First-principles data

monoclinic HfO2, sulfur-for-oxygen substitution neighboring an oxygen vacancy defect, charge +1, spin 1/2, on the O site with 3 Hf at a mean 2.08 Å and the O site with 3 Hf at a mean 2.08 Å, about C1 symmetry, nucleus: Hf with 7 O at 2.04 to 2.24 Å, 3.47 Å from the atom with the most spin by HSE06 (remark: hardly checked against measurements for such a metal; the orbital term is left out, and may be large; the isotropic part lacks core polarization) → isotropic ¹⁷⁷Hf hyperfine coupling a 12.8 MHz, axial ¹⁷⁷Hf hyperfine coupling b (A∥ = a + 2b) 0.45 MHz